Calculated properties

[GGA-PBE] hafnium monosilicide (space group P6_3/mmc), (10-10) slab, slab thickness = 6.5 Å: surface energy = 1.35 J m⁻²
[r²SCAN] A15 trimolybdenum silicide, Ga_Si, 1 out of 8: density of states within about 0.4 eV of the Fermi energy = 0.460 states/eV per atom